Calculated properties

Q: What does RPBE give for the Σ3 (111)[1-10] symmetric tilt grain boundary in rock-salt ZrN (remark: not checked against measurements; sensitive to the k-points)?
A: The interfacial energy of the grain boundary is 0.104 J m-2.

Q: What does RPBE give for the (323) twin boundary in β-Sn (remark: the same calculation in r2SCAN missed its lab check; a lower structure may exist; may depend on the cell's size; the boundary is a wide layer; sensitive to the k-points)?
A: The interfacial energy of the grain boundary is 0.204 J m-2.

Q: What does DFT (r2SCAN) give for the asymmetric 90.0° tilt grain boundary about [110], (-1 1 0)/(0 0 -1) in bcc Mo (remark: not checked against measurements)?
A: The specific grain boundary energy is 1.8 J m-2.

Q: What does DFT-PBEsol give for the Σ13 (510)[001] symmetric tilt grain boundary in CsCl-type RhAl (remark: not checked against measurements)?
A: The interfacial energy of the grain boundary is 1.317 J m-2.

Q: What does DFT (r2SCAN) give for the Σ73 (981)[-111] symmetric tilt grain boundary in fcc Al (remark: this method missed its lab check; a lower structure may exist; may depend on the cell's size)?
A: The specific grain boundary energy is 0.439 J m-2 and the excess volume per unit area is 0.24 Å.

Task: estimate the DFT (r2SCAN) result for the Σ3 (55-7)/(-1-13)[1-10] asymmetric tilt grain boundary in diamond-cubic C (remark: not checked against measurements; a lower structure may exist; may depend on the cell's size).
Answer: interfacial energy of the grain boundary 2.566 J m-2 and excess volume per unit area 0.31 Å

Q: What does DFT-PBEsol give for the asymmetric 61.9° grain boundary (1 -5 5)/(-7 -1 1) (Σ17) in fluorite PtAl2 (remark: not checked against measurements; may depend on the cell's size)?
A: The specific grain boundary energy is 0.63 J m-2.

Task: estimate the DFT (r2SCAN) result for the Σ33 (714)[11-2] symmetric tilt grain boundary in fcc Ir (remark: this method missed its lab check).
Answer: specific grain boundary energy 1.909 J m-2 and excess volume per unit area 0.41 Å